SiO2 on Ge(001), Ge atom (bonded to 4 Ge at 2.44 to 2.49 Å; 1.9 Å into the Ge from the interface) in a stack by HSE06 ΔSCF (remark: atoms' shifts narrowly missed their lab check; one small model of the interface) → core-level Ge 2p binding-energy shift (relative to the mean line inside the Ge) -0.02 eV
P at the Σ3 (111)[1-10] symmetric tilt grain boundary in bcc Mo, interstitial, 2.91 solute atoms per nm² by LAK + Landauer transport (remark: the same calculation in r2SCAN missed its lab check on pure metals' clean boundaries; may not be converged) → specific resistance added to the clean boundary's 0.097 fΩ m², specific resistance 0.904 fΩ m², mean electron reflection probability 51.2 %, Landauer conductance per area 0.5668 ×10¹⁵ S/m²
amorphous SiO₂ surface with a coverage of 4.1 OH/nm², etch step (*O)2SiF2 + FNO(g) → (*O)SiF3 + *ONO (FNO breaking the Si-O back bond; once the site has reacted with 1 HF), reacting Si: initial d(Si-F) = 1.57, 1.58 Å, d(Si-O) = 1.60, 1.61 Å, 1.61 Å bond broken, 1.45 nm² supercell by r2SCAN+rVV10 (remark: this method missed its lab check on barriers; a lower path may exist; one patch of a glass that a learned potential made; one site of one small amorphous model; the surface is metastable, as it has a lower form) → activation barrier (from the adsorbed state) 0.42 eV, transition-state energy (relative to the separated reactants) -0.10 eV, reverse barrier 0.38 eV
gaseous BF, name: boron monofluoride by PBE0-D3(BJ)//ωB97X-D3(BJ) → vertical ionization energy 10.94 eV, adiabatic ionization energy 10.85 eV
amorphous In-Ga-Zn oxide (In:Ga:Zn = 4:2:3), O atom (bonded to 3 In; 2.63 Å from the defect) at interstitial H (charge -1; as H on metal; nearest metals In at 1.9 Å, In at 2.1 Å, In at 3.0 Å, Zn at 3.3 Å and Ga at 3.6 Å) by HSE06 on r2SCAN geometries (remark: such values missed their lab check; a learned potential made the glass; usually not the lowest form at this charge) → quadrupole coupling C_Q of ¹⁷O 4.81 MHz
a free-standing (011) film of 8 cation layers cut from polar orthorhombic (Pca21) ZrO2, polar axis c, with 3 × (O replaced by NH) on each face per 38 Å² cell by LDA on r2SCAN+rVV10 geometries (remark: not checked against measurements) → energy of the crystal that it was cut from relative to the bulk monoclinic (P21/c) phase 40.1 meV per cation
second transition state in the aqueous cleavage of the Ge-H bond of Ge(SiH3)2F-H (a cluster model of SiGe) by HF, 3 further explicit waters, etchant at 1 mol/L, associative path; at this point: Ge-H breaks and H transfer by B3LYP-D4/C-PCM → Ge-H distance (bond to the leaving group) 1.910 Å, magnitude of the imaginary frequency 1026 cm-1
glassy InGaZnO₄, Zn atom (with a share of the trapped electrons; neighbours O at 2.01 and 2.12 Å; nearest metal Zn at 2.44 Å; 1.78 Å from the defect) at an O vacancy (charge 0; the missing O was bonded to 1 Ga and 2 Zn; nearest metals Zn at 1.8 Å, Zn at 2.4 Å, Ga at 3.5 Å, Zn at 3.6 Å and Zn at 3.6 Å) by r²SCAN (remark: not checked against measurements; a learned potential made the glass; it may ionize in a larger cell; includes a lasting rearrangement of the glass; with the core hole its sign may differ) → initial-state Zn 1s binding-energy shift (relative to its element's mean in the defect-free film) 0.61 eV, initial-state Zn 1s binding-energy shift (relative to the same atom without the defect) 0.50 eV
elementary step C₂H₄* → CH₂CH* + H* on the Ni-terminated (100) surface of δ-Ni₂Si (axes b < a < c) by r2SCAN+rVV10//rev-vdW-DF2 (remark: not checked against measurements) → reaction energy (each species adsorbed separately) 0.44 eV
aqueous-phase deprotonation [Ir(H₂O)₆]³⁺ → [Ir(OH)(H₂O)₅]²⁺ + H⁺ by ωB97M-V/C-PCM//B3LYP-D4 with no outer waters and a literature proton hydration energy (remark: the same calculation in ωB97M-V/SMD missed its lab check) → pKa at 25 °C -10.8
O vacancy near the amorphous Al₂O₃/amorphous InGa₃Zn₂O₈ interface, 0.7 angstroms inside the Al₂O₃ (amorphous) from interface 1 by HISS (remark: one site in one model; one charge is only metastable; the same calculation in HSE06 missed its lab check) → transition level above valence band of amorphous InGa3Zn2O8 (+1/0) 4.08 eV
alpha-Al2O3 (R-3c), Cl on O's site next to interstitial O, in its lowest form at each charge by r²SCAN (remark: not checked against measurements) → relaxation volume (charge -1, Fermi level at the valence band top) 21.9 Å³, relaxation volume (charge -1, Fermi level at the conduction band bottom) 13.9 Å³, slope of the formation energy with tensile biaxial strain in the (001) plane (charge -1, Fermi level at the valence band top) -679 meV/%, slope of the formation energy with tensile strain under uniaxial stress along [100] (charge -1, Fermi level at the valence band top, minimum over orientations) -245 meV/%, slope of the formation energy with tensile strain under uniaxial stress along [100] (charge -1, Fermi level at the valence band top, maximum over orientations) -233 meV/%
Ti(N(CH₃)₂)(NH) adsorbed on the N/Ti-terminated TiN(100) surface by RPBE//rev-vdW-DF2 (remark: the same calculation in rev-vdW-DF2 missed its lab check) → formation energy (against Ti(s), CH4(g), NH3(g) and H2(g)) 2.09 eV
clean (0001) surface of cobalt, reaction Ru(EtCp)(NC4H4) → C11H12NRu* + H* (by C-H scission; Ru(EtCp)(NC4H4) = (ethylcyclopentadienyl)(pyrrolyl)ruthenium), lateral cell area 0.84 nm², under 10 Pa of gas by transition-state theory on r2SCAN+rVV10 (remark: this method missed its lab check on sticking probabilities; a higher saddle may lie on the way; assumes that the H is carried off; crowded by its periodic images; the adsorbed molecule has a nearly broken bond; with estimated vibrations) → log10 of the net rate per site in s⁻¹, ignoring competing reactions (150 °C) -1.9, log10 of the net rate per site in s⁻¹, ignoring competing reactions (250 °C) 1.1, log10 of the net rate per site in s⁻¹, ignoring competing reactions (350 °C) 3.1, log10 of the net rate per site in s⁻¹, ignoring competing reactions (450 °C) 4.0
In-Ga-Zn oxide (amorphous, 1:4:1 metal atomic ratio), O atom (bonded to 2 Ga and 1 Zn; 2.72 Å from the defect) at interstitial H (charge -1; as H on metal; nearest metals Ga at 1.5 Å, Zn at 1.7 Å, Ga at 2.9 Å, Ga at 3.3 Å and Ga at 3.4 Å) by LAK on r2SCAN geometries (remark: such values missed their lab check; a learned potential made the glass; usually not the lowest form at this charge) → quadrupole coupling C_Q of ¹⁷O 5.22 MHz
amorphous SiBCN (hydrogen content 8 at.%, cell composition Si₂₈B₂₄N₅₄C₈H₁₀), reaction Si-C + H2O → Si-OH + H-C of one molecule with one Si-C bond, site selected as typical, Si–C distance 1.81 Å, first shell of 2 N and 2 C for the attacked Si, 2 B and 2 Si for the leaving C, Si–C–neighbor angles 81°, 104°, 132° by transition-state theory on r2SCAN+rVV10 (remark: not checked against measurements; the glass is a bond-switching model; other bonds change too; this glass's gap and easiest reactions may be those of defects; the attacked bond doesn't fully break; no tunnelling or back reaction) → log10 of the rate constant in s⁻¹ (once the molecule is beside the bond, 400 °C) -10.7, log10 of the rate per bond in s⁻¹ (in equilibrium with the gas at 1 bar, 400 °C) -12.5, log10 of the rate constant in s⁻¹ (once the molecule is beside the bond, 900 °C) -1.2, log10 of the rate per bond in s⁻¹ (in equilibrium with the gas at 1 bar, 900 °C) -4.9
second activated complex formed when an aqueous HF₂⁻ ion cleaves the silicon–oxygen bond of the SiO₂ model compound SiF₃-OSiF₃, 3 further explicit waters, etchant at 1 mol/L, associative path; at this point: Si-F forms and 4 H transfers by B3LYP-D4/C-PCM → Si-O distance (bond to the leaving group) 1.736 Å, magnitude of the imaginary frequency 95 cm-1, Si-F distance (forming bond) 2.262 Å, angle between the forming bond and the bond to the leaving group 83 degrees
polar Pca2₁ HfO₂ containing Mn on 9.38% of cation sites together with compensating O-site vacancies on 4.69% of O sites, no applied stress, Hf₂₉Mn₃O₆₁ quasirandom supercell (one configuration), homogeneous reversal via polar-spacer layer interchange by r2SCAN+rVV10 (remark: the polar phase is strongly distorted) → volume per cation site (at the transition state) 33.30 Å³, calculated band gap (at the transition state) 2.1 eV
breaking of the germanium–germanium bond in Ge(GeH₃)(OH)₂-GeH₃ (a molecular model of germanium) by HF-assisted reaction with liquid water, 1 M etchant, +3 explicit H2O, direct reaction, no adduct formed by LC-ωPBE-D3(BJ)/SMD//B3LYP-D4 (remark: this method missed its lab check; the change with temperature is unreliable; ωB97M-V's barriers for Ge and SiGe are far above those from measured etch rates) → log10 of the Eyring rate per bond in s⁻¹ (80 °C, 1 mol/L of etchant) -12.7
clean (0001) surface of ruthenium, methoxo(methyl)bis(methylcyclopentadienyl)hafnium adsorbed on a full inhibitor layer of pyridine (bound by pyridine → pyridine*; 2.5 per nm²), in-plane cell area 1.57 nm² by optB88-vdW//r2SCAN+rVV10 (remark: not checked against measurements) → molecular adsorption energy (negative if bound) -1.04 eV
gas-phase reaction BiMe2(OiPr) → BiMe2 + OiPr by ωB97M-V//PBE0-D3(BJ) (remark: not checked against measurements) → bond dissociation enthalpy at 298 K 253.4 kJ/mol, Gibbs energy of reaction at 298 K and 1 bar 201 kJ/mol, Gibbs energy of reaction at 500 K and 1 bar 164 kJ/mol, Gibbs energy of reaction at 700 K and 1 bar 127 kJ/mol
Ti (P63/mmc), in shear on (0001) along [1-100], other stresses relaxed by r²SCAN (remark: in r2SCAN the structure is unstable, or nearly so, even before it's strained) → strain energy (at 1.4% shear strain) 0.6 meV/atom, strain energy (at 3.5% shear strain) 3.5 meV/atom, strain energy (at 7% shear strain) 13.6 meV/atom, strain energy (at 10.5% shear strain) 29.3 meV/atom, strain energy (at 14% shear strain) 49.4 meV/atom, strain energy (at 17.5% shear strain) 72.5 meV/atom
non-crystalline In-Ga oxide of metal composition In:Ga = 1:1, O atom (bonded to 3 Ga; 3.22 Å from the defect) at an O vacancy (charge +2; the missing O was bonded to 2 In and 1 Ga; nearest metals In at 2.1 Å, In at 2.7 Å, Ga at 3.0 Å, Ga at 3.1 Å and Ga at 3.2 Å) by LAK on r2SCAN geometries (remark: such values missed their lab check; a learned potential made the glass; includes a lasting rearrangement of the glass) → quadrupole coupling C_Q of ¹⁷O 5.89 MHz
splitting of chemisorbed SiF₂N(CH₃)₂ into adsorbed SiFN(CH₃)₂ and a fluorine adatom on Si-terminated TaSi₂(101̄2) by RPBE//rev-vdW-DF2 → activation barrier from the adsorbed reactant 1.15 eV